Calculated properties

formula  symmetry  method  result
Rb<sub>3</sub>Ca<sub>2</sub>H<sub>4</sub>F<sub>3</sub>  Immm, orthorhombic  r²SCAN  nearest neighbours (Ca–F) 2.23 Å; nearest neighbours (Ca–H) 2.23 Å; nearest neighbours (Rb–H) 2.90 Å; nearest neighbours (Rb–F) 3.11 Å
Gd<sub>2</sub>MoO<sub>6</sub>  I4<sub>1</sub>/acd, tetragonal  r2SCAN shifted to the HSE06 gap  refractive index at long wavelengths 2.15; electronic permittivity 4.61; refractive index at 589 nm 2.21; birefringence at long wavelengths 0.078; birefringence at 589 nm 0.088; Abbe number 26
P<sub>2</sub>N<sub>7</sub>H<sub>12</sub>Cl  P-1, triclinic  r2SCAN+rVV10 shifted to the HSE06 gap  refractive index at long wavelengths 1.65; electronic permittivity 2.71; refractive index at 589 nm 1.66; birefringence at long wavelengths 0.059; birefringence at 589 nm 0.061; Abbe number 58
Tl<sub>3</sub>SeAt  R-3m, rhombohedral  r2SCAN+rVV10  volume 36 Å³/atom
C<sub>10</sub>H<sub>16</sub>Cl<sub>5</sub>Cu<sub>3</sub>N<sub>4</sub>Se<sub>2</sub>  C2/c, monoclinic  r2SCAN+SOC  valence spin splitting 0.00 meV; valence spin splitting coefficient α 0.00 eV Å; conduction spin splitting 0.00 meV; conduction spin splitting coefficient α 0.00 eV Å
C<sub>18</sub>H<sub>16</sub>B<sub>2</sub>F<sub>8</sub>N<sub>4</sub>  P-1, triclinic  r2SCAN+rVV10  field gradient Vzz (B) -0.167 ×10²¹ V/m²; field gradient's asymmetry (B) 0.73; quadrupole coupling size (B) 0.164 MHz; highest NQR line (B) 0.089 MHz
BaRhZn4  Pmma  r²SCAN  volume 21 Å³/atom
MgZrF6  Fm-3m  r²SCAN  mean Bader charge (Mg) 1.81 e; mean Bader charge (Zr) 2.92 e; mean Bader charge (F) -0.79 e